First-principles data

Formula, Symmetry, Case, Method, Remark, Result
Si, #227, "Si-site Ir impurity at the 30-degree Shockley partial dislocation, Burgers vector 1/6⟨112⟩, line along ⟨110⟩, glide plane (111), core structure: glide set, with its core atoms paired along the line, one defect per 15.4 Å of line", HSE06 on r2SCAN geometries, the same calculation in r2SCAN missed its lab check, "E_b to the dislocation (E_b > 0 attractive), E_F at midgap, q_core = -1, q_bulk = +1 0.63 eV; defect–dislocation interaction energy at defect charge q = +1, with attraction counted as positive 0.09 eV; defect–dislocation interaction energy at defect charge q = 0, with attraction counted as positive 0.42 eV; defect–dislocation interaction energy at defect charge q = -1, with attraction counted as positive 1.01 eV"
SiC, #186, "Mg substituting for Si at the C-core basal-plane 90° Shockley partial, 4H polytype, Burgers vector 1/3⟨1-100⟩, line along ⟨11-20⟩, glide plane (0001), core structure: glide set, with the double-period reconstruction, one defect per 12.3 Å of line", dielectric-dependent r2SCAN hybrid on r2SCAN geometries, the same calculation in r2SCAN missed its lab check in Si, "E_b to the dislocation (E_b > 0 attractive), E_F at midgap, q_core = -1, q_bulk = -2 0.99 eV"